DFT results

According to LAK, AlCoAgTi [Pmmm, #47] has a DOS within ~0.2 eV of E$_F$ of 0.792 states/eV per atom and a ⟨v$_F$⟩ of 3.137 10⁵ m/s.